{"formula": "Ge7C", "sg": "P-43m", "case": "neutral Ge vacancy (next to 4 Ge), 32-atom cell, C-rich", "xc": "LDA", "formation energy [eV]": 1.59}
{"formula": "Mg₃Ga", "sg": "R3̄m", "case": "neutral vacant Mg site (site 1 of 2), 32-atom cell, Mg-rich", "xc": "GGA-PBEsol", "formation energy [eV]": 0.61}
{"formula": "SbTeCl", "sg": "P3m1", "case": "neutral vacant Cl site, 27-atom cell, from the pure elements", "xc": "rVV10", "formation energy [eV]": 2.29}
{"formula": "Pb7SnSe8", "sg": "P-1", "case": "neutral Pb vacancy (site 2 of 4), 32-atom cell, from the pure elements", "xc": "PET-OMAD-S (machine-learned potential)", "formation energy [eV]": 1.35}
{"formula": "La₂Pd₃AuAs₄", "sg": "P4̄m2", "case": "neutral vacant As site (site 3 of 3), 30-atom cell, from the pure elements", "xc": "HSE", "remark": "doubtful: it includes the strain energy of another functional's geometry", "formation energy [eV]": 2.13}
{"formula": "Sr₅BiAs₂", "sg": "I4/mcm", "case": "neutral vacant Sr site (3-fold site), 32-atom cell, from the pure elements", "xc": "r²SCAN+SOC", "remark": "doubtful: it includes the strain energy of another functional's geometry", "formation energy [eV]": 1.68}
{"formula": "Ga3Al3AsSb5", "sg": "Pm", "case": "neutral Ga vacancy (site 3 of 3), 24-atom cell, from the pure elements", "xc": "GGA-PBEsol", "remark": "doubtful", "formation energy [eV]": 2.01}
{"formula": "LaTiAlGe₂", "sg": "I4̄m2", "case": "neutral Ti-on-Al antisite, 25-atom cell, from the pure elements", "xc": "GGA-PBEsol", "formation energy [eV]": -0.28}
{"formula": "LaAg6Al6", "sg": "C2/m", "case": "neutral Al-on-Ag antisite (site 1 of 3), 26-atom cell, from the pure elements", "xc": "r²SCAN", "formation energy [eV]": 0.10}
{"formula": "CaSc₂Zr₃N₆", "sg": "P1̄", "case": "neutral vacant Zr site (site 1 of 2), 36-atom cell, from the pure elements", "xc": "r²SCAN", "formation energy [eV]": 5.60}
{"formula": "MnPdP", "sg": "P31m", "case": "neutral vacant P site (3-fold site), 27-atom cell, from the pure elements", "xc": "SCAN", "remark": "doubtful: it includes the strain energy of another functional's geometry", "formation energy [eV]": 1.13}
{"formula": "Ti₅Ga₂C₃", "sg": "R3̄m", "case": "neutral Ti-on-Ga antisite, 40-atom cell, from the pure elements", "xc": "MACE-MPA-0 (machine-learned potential)", "formation energy [eV]": 1.48}
{"formula": "AuCu", "sg": "Pmma", "case": "neutral Au-on-Cu antisite, 32-atom cell, Cu-rich", "xc": "r²SCAN", "formation energy [eV]": 0.45}
{"formula": "InAl5P2As4", "sg": "P3m1", "case": "neutral In vacancy, 48-atom cell, from the pure elements", "xc": "r²SCAN", "formation energy [eV]": 2.96}
{"formula": "Ta4Ru5Zn", "sg": "P4/mmm", "case": "neutral Ta vacancy (8-fold site), 40-atom cell, from the pure elements", "xc": "PET-MAD-S 1.6 (machine-learned potential)", "formation energy [eV]": 0.70}
{"formula": "Mg₂RhIn₃", "sg": "Pmma", "case": "neutral native Mg interstitial, 24-atom cell, from the pure elements", "xc": "MACE-MPA-0 (machine-learned potential)", "formation energy [eV]": 1.32}
{"formula": "La₂Pd₃TiGe₄", "sg": "P4̄m2", "case": "neutral vacant Pd site (4-fold site), 30-atom cell, from the pure elements", "xc": "PET-MAD-S 1.6 (machine-learned potential)", "formation energy [eV]": 2.38}
{"formula": "Ag₂SnGeTe₄", "sg": "Fmm2", "case": "neutral Ag-on-Ge antisite, 32-atom cell, from the pure elements", "xc": "PET-MAD-S 1.6 (machine-learned potential)", "formation energy [eV]": 0.24}
{"formula": "Ca2Rh4InGa3", "sg": "P-4m2", "case": "neutral In-on-Rh antisite (site 1 of 3), 30-atom cell, from the pure elements", "xc": "HSE", "remark": "doubtful: it includes the strain energy of another functional's geometry", "formation energy [eV]": 2.11}
{"formula": "Mg₂Sc₂Pt₃", "sg": "R3̄m", "case": "neutral Sc-on-Pt antisite (14-fold site), 49-atom cell, from the pure elements", "xc": "HSE", "remark": "doubtful: it includes the strain energy of another functional's geometry", "formation energy [eV]": 2.20}
{"formula": "FePd₃", "sg": "I4/mmm", "case": "neutral Fe-on-Pd antisite (site 3 of 3), 32-atom cell, Pd-rich", "xc": "r²SCAN", "formation energy [eV]": 0.71}
{"formula": "CuAsO₄", "sg": "C2/c", "case": "neutral vacant Cu site, 36-atom cell, from the pure elements", "xc": "MACE-MPA-0 (machine-learned potential)", "formation energy [eV]": 5.25}
{"formula": "ditantalum pentoxide", "sg": "Cmcm", "case": "neutral H at an interstitial site, 42-atom cell, O-rich", "xc": "SCAN+rVV10", "remark": "doubtful: it includes the strain energy of another functional's geometry", "formation energy [eV]": 0.34}
{"formula": "Rb₂KAg₃Sb₂", "sg": "R3̄m", "case": "neutral K-on-Rb antisite, 32-atom cell, from the pure elements", "xc": "LDA", "formation energy [eV]": -0.07}
{"formula": "MgZrTiO₅", "sg": "Cm", "case": "neutral vacant Ti site (site 2 of 2), 48-atom cell, from the pure elements", "xc": "HSE", "formation energy [eV]": 12.95}
{"formula": "Sn₄Ge₄SSe₇", "sg": "Pm", "case": "neutral vacant Ge site (site 3 of 3), 32-atom cell, from the pure elements", "xc": "rev-vdW-DF2", "remark": "doubtful: it includes the strain energy of another functional's geometry", "formation energy [eV]": 1.53}
{"formula": "TiTaMo₄", "sg": "Cmmm", "case": "neutral vacant Ti site, 36-atom cell, from the pure elements", "xc": "PET-OMAD-S (machine-learned potential)", "formation energy [eV]": 4.14}
{"formula": "Ga4Al4N7P", "sg": "Cm", "case": "neutral N vacancy (site 2 of 7), 32-atom cell, from the pure elements", "xc": "r²SCAN", "formation energy [eV]": 4.37}
{"formula": "antiperovskite Ca₃TlN", "case": "neutral native Ca interstitial, 40-atom cell, from the pure elements", "xc": "HSE", "remark": "doubtful: it includes the strain energy of another functional's geometry", "formation energy [eV]": 2.35}
{"formula": "In₄TeS₃", "sg": "Pm", "case": "neutral vacant Te site, 32-atom cell, from the pure elements", "xc": "LDA", "remark": "doubtful: it includes the strain energy of another functional's geometry", "formation energy [eV]": 1.56}
{"formula": "Au₂Cu₂SnSb", "sg": "I4mm", "case": "neutral vacant Au site (next to 1 Au, 4 Cu, 4 Sb and 1 Sn), 30-atom cell, from the pure elements", "xc": "r²SCAN+SOC", "remark": "doubtful: it includes the strain energy of another functional's geometry", "formation energy [eV]": 0.68}
{"formula": "La₂Ni₃AuAs₄", "sg": "P4̄m2", "case": "neutral vacant Au site, 40-atom cell, from the pure elements", "xc": "GGA-PBEsol", "formation energy [eV]": -0.04}